PBEsol gives monoclinic Au10SnBi (#5) (+0.8% strain applied along the [100] axis) an electronic DOS in a window of about ±0.4 eV centered on the Fermi energy of 0.308 states/eV per atom.
LAK gives tetragonal WFe2Al (#139) an electronic DOS in a window of about ±0.4 eV centered on the Fermi energy of 0.495 states/eV per atom and a largest single-site spin moment (m_max) of 2.668 Bohr magnetons.
r²SCAN gives monoclinic Hf5N5O2 (#12) an electronic DOS in a window of about ±0.4 eV centered on the Fermi energy of 0.103 states/eV per atom.
PBE+D3(BJ) gives trigonal ordered TiSe0.5Te1.5 (#164) an electronic DOS in a window of about ±0.4 eV centered on the Fermi energy of 0.633 states/eV per atom.
LDA gives ZrTiV2O8 (C222) an electronic DOS in a window of about ±0.4 eV centered on the Fermi energy of 0.425 states/eV per atom, a spin polarisation near the Fermi level of 86.96 % and a largest single-site spin moment (m_max) of 1.020 Bohr magnetons.
LDA predicts that WMoTa2S8 (P3m1) (at 1 GPa) (remark: doubtful) has an electronic DOS in a window of about ±0.4 eV centered on the Fermi energy of 0.321 states/eV per atom.
rVV10 predicts that orthorhombic Si7C9 (#25) (pressure: 2 GPa) has an electronic DOS in a window of about ±0.4 eV centered on the Fermi energy of 0.070 states/eV per atom.
rev-vdW-DF2 predicts that trigonal NbWO4 (#164) (remark: doubtful) has an electronic DOS in a window of about ±0.4 eV centered on the Fermi energy of 0.318 states/eV per atom.